Task: estimate the r2SCAN molecular dynamics result for the recoil ejection of H from the surface of initially bare Ge(100), with buckled dimers (p(2×2)), then modified (added HCl: 3.1 per nm²) (kick along the outward normal to the H atom, which has 1 H-Ge bond to the surface and lies 0.52 Å below the highest atom, 1.28 nm² cell at 0 K, one trajectory after a recoil of 3.32 eV).
Answer: site-projected magnetic moment of the H (atomic spheres) at 2.27 fs 0.00 Bohr magnetons, site-projected magnetic moment of the H (atomic spheres) at 5.33 fs 0.23 Bohr magnetons, site-projected magnetic moment of the H (atomic spheres) at 9.97 fs 0.34 Bohr magnetons and site-projected magnetic moment of the H (atomic spheres) at 16.59 fs 0.37 Bohr magnetons

Q: What does r2SCAN molecular dynamics give for the recoil ejection of H from the surface of initially bare β-Si3N4(10-10), then modified (added HF: 0.8 per nm²) (kick along the outward normal to the H atom, which has 1 H-N bond to the surface and lies 1.33 Å below the highest atom, 1.32 nm² cell at 0 K, one trajectory after a recoil of 4.832 eV)?
A: The site-projected magnetic moment of the H (atomic spheres) at 1.9 fs is 0.00 Bohr magnetons, the site-projected magnetic moment of the H (atomic spheres) at 4.7 fs is 0.00 Bohr magnetons, the site-projected magnetic moment of the H (atomic spheres) at 12.92 fs is 0.36 Bohr magnetons and the site-projected magnetic moment of the H (atomic spheres) at 22.79 fs is 0.38 Bohr magnetons.